Q: What does DFT (r2SCAN) give for BaSrMgSn (F-43m)?
A: The Fermi-level density of states is 0.22 per eV per atom.

Q: What does DFT (r2SCAN) give for FeRuIr$_{2}$ (P4/mmm)?
A: The plasma frequency ω$_{p}$ is 5.05 eV, the root mean square (RMS) electron velocity on the Fermi surface is 4.42 ×10⁵ m/s, the ρ·λ is 9.20 ×10⁻¹⁶ Ω m², the smallest principal plasma frequency is 3.00 eV, the maximum plasma frequency is 5.81 eV and the figure of merit ρλ along the optimal transport axis is 7.17 ×10⁻¹⁶ Ω m².

Task: estimate the DFT (r2SCAN) result for La3FeGa3Ge2 (P-62m).
Answer: electron occupation of the 4s subshell per gallium atom 1.2, DOS-weighted average of E − E$_{F}$ over occupied Ga 4s states -6.17 eV, electron occupation of the 4p subshell per gallium atom 2.0, DOS-weighted average of E − E$_{F}$ over occupied Ga 4p states -2.76 eV, electron occupation of the 4s subshell per germanium atom 1.3 and DOS-weighted average of E − E$_{F}$ over occupied Ge 4s states -8.11 eV

Task: estimate the DFT (r2SCAN) result for Pt$_{5}$GeAs (P4/mmm).
Answer: plasma frequency ω$_{p}$ 3.69 eV, root mean square (RMS) electron velocity on the Fermi surface 3.76 ×10⁵ m/s, ρ·λ 14.9 ×10⁻¹⁶ Ω m², smallest principal plasma frequency 3.25 eV, maximum plasma frequency 4.45 eV and figure of merit ρλ along the optimal transport axis 10.6 ×10⁻¹⁶ Ω m²

Q: What does DFT (r2SCAN) give for CsGa$_{2}$P$_{5}$O$_{16}$ (Pc)?
A: The d$_{NN}$(P–O) is 1.47 Å, the d$_{NN}$(Ga–O) is 1.89 Å and the d$_{NN}$(Cs–O) is 3.11 Å.

Q: What does r2SCAN+rVV10 give for C$_{5}$HF$_{4}$N (Pnma)?
A: The electron occupation of the 2p subshell per fluorine atom is 5.3 and the normalized first moment of the occupied F 2p projected density of states about the VBM is -5.81 eV.

Task: estimate the r2SCAN+rVV10 result for Zn(HF)$_{2}$(AsF$_{6}$)$_{2}$ (P-1).
Answer: d$_{NN}$(H–F) 0.97 Å, d$_{NN}$(As–F) 1.69 Å and d$_{NN}$(Zn–F) 2.00 Å

Task: estimate the DFT (r2SCAN) result for CsNaNpF6 (P-31c).
Answer: distance to the convex hull 46 meV per atom, cohesive energy (E$_{coh}$) 4.83 eV per atom, mass per unit volume 4.18 g/cc and ΔE$_{f}$ with SOC -3.568 eV per atom

Task: estimate the DFT (r2SCAN) result for Na2Mn(NH2)4 (P21/c).
Answer: B$_{0}$ 20 GPa

Task: estimate the hybrid DFT (HSE06) result for FrEuMnSe3 (Cmcm).
Answer: computed smallest direct gap 0.45 eV

Q: What does DFT (r2SCAN) give for BaSi$_{2}$TeO$_{8}$ (C2/m)?
A: The mean atoms-in-molecules (AIM) charge on Ba is 1.71 e, the mean atoms-in-molecules (AIM) charge on Si is 3.31 e, the mean atoms-in-molecules (AIM) charge on Te is 3.64 e and the mean atoms-in-molecules (AIM) charge on O is -1.50 e.

Q: What does DFT (r2SCAN) give for BaPt$_{4}$B$_{4}$ (I4/m)?
A: The ρλ along the worst axis is 39.4 ×10⁻¹⁶ Ω m².